monoclinic gallia, defect pair of N incorporated on the O sublattice and H at an interstitial site | HSE06 (remark: N_O–H_i(+5) may not be converged) | pair binding energy for Fermi level at the host's own trapped hole's level (energy released on pairing): -1.10 eV
polar orthorhombic hafnium dioxide (Pca21), defect pair of La incorporated on the Hf sublattice and Sc incorporated on the Hf sublattice | HSE06 (remark: the host may rearrange around La_Hf–Sc_Hf(+2); the host may rearrange around La_Hf(+2); the host may rearrange around Sc_Hf(+1)) | pair binding energy for Fermi level at the host's own trapped hole's level (energy released on pairing): 0.82 eV
InGaZnO4 (P2/m), Hf on In's site next to Si on Ga's site, an ordered alloy | r2SCAN | pair binding energy for (Hf_In-Si_Ga)^+2 from Hf_In^+1 + Si_Ga^+1 (energy released on pairing): -0.12 eV
cubic indium sesquioxide, defect pair of Zr incorporated on the In sublattice and F at an interstitial site | PBE0 (remark: F_i can rearrange into a lower defect) | pair binding energy for (Zr_In-F_i)^+1 from Zr_In^+1 + F_i^0 (energy released on pairing): 0.48 eV | pair binding energy for (Zr_In-F_i)^0 from Zr_In^+1 + F_i^-1 (energy released on pairing): 0.78 eV
monoclinic zirconium oxide (P21/c), defect pair of Al incorporated on the Zr sublattice and Y incorporated on the Zr sublattice | r2SCAN | pair binding energy for (Al_Zr-Y_Zr)^-2 from Al_Zr^-1 + Y_Zr^-1 (energy released on pairing): 0.08 eV
hexagonal lanthanum(III) oxide, defect pair of Y incorporated on the La sublattice and Y incorporated on the La sublattice | r2SCAN | pair binding energy for (Y_La-Y_La)^0 from Y_La^0 + Y_La^0 (energy released on pairing): 0.03 eV
HfZrO4 (hafnium zirconate) (Pc), defect pair of Sr incorporated on the Hf sublattice and H at an interstitial site, an ordered alloy | r2SCAN (remark: the host may rearrange around Sr_Hf–H_i(+1)) | pair binding energy for (Sr_Hf-H_i)^+1 from Sr_Hf^0 + H_i^+1 (energy released on pairing): 0.28 eV
GaAs (gallium monoarsenide), defect pair of O incorporated on the As sublattice and the Ga vacancy | HSE06 (remark: the host may rearrange around O_As(-1); v_Ga can rearrange into a lower defect) | pair binding energy for Fermi energy at the conduction band edge (energy released on pairing): 1.26 eV